Computed values

gaseous Zn(CH2tBu)Cl, name: chloro(neopentyl)zinc; B2GP-PLYP-D3(BJ)//ωB97X-D3(BJ); first vertical ionization energy: 9.95 eV
gaseous AlMe3(OH2), name: aquatrimethylaluminium; PBE0-D3(BJ)//ωB97X-D3(BJ) (remark: not checked against measurements); first vertical ionization energy: 8.85 eV; IP_ad: 7.91 eV
gaseous RuBr2(CO), name: dibromo(carbonyl)ruthenium; PBE0-D3(BJ)//ωB97X-D3(BJ) (remark: not checked against measurements); first vertical ionization energy: 9.06 eV; vertical electron affinity EA_v: 2.96 eV; adiabatic electron affinity E_ea: 3.11 eV; anion vertical detachment energy: 3.20 eV
gaseous Pd(OAc)2, name: bis(acetato)palladium; B2GP-PLYP-D3(BJ)//ωB97X-D3(BJ) (remark: not checked against measurements); first vertical ionization energy: 9.46 eV; IP_ad: 9.36 eV; vertical electron affinity EA_v: 0.94 eV; adiabatic electron affinity E_ea: 2.11 eV; anion vertical detachment energy: 3.57 eV
gaseous Pt(OH), name: hydroxoplatinum; B2GP-PLYP-D3(BJ)//ωB97X-D3(BJ) (remark: not checked against measurements); first vertical ionization energy: 9.38 eV; IP_ad: 9.27 eV; vertical electron affinity EA_v: 1.89 eV; adiabatic electron affinity E_ea: 1.91 eV; anion vertical detachment energy: 1.97 eV
gaseous Ta(NtBu)Cl3, name: (tert-butylimido)trichlorotantalum; B2GP-PLYP-D3(BJ)//ωB97X-D3(BJ) (remark: not checked against measurements); first vertical ionization energy: 9.81 eV; IP_ad: 9.27 eV; vertical electron affinity EA_v: 0.55 eV; adiabatic electron affinity E_ea: 1.00 eV; anion vertical detachment energy: 1.55 eV
gaseous pyrrole; CCSD(T)//ωB97X-D3(BJ); first vertical ionization energy: 8.41 eV; IP_ad: 8.18 eV
gaseous ReH4, name: rhenium tetrahydride; ωB97M-V//ωB97X-D3(BJ) (remark: not checked against measurements); first vertical ionization energy: 8.18 eV; IP_ad: 8.21 eV; vertical electron affinity EA_v: 1.27 eV; adiabatic electron affinity E_ea: 1.50 eV; anion vertical detachment energy: 3.13 eV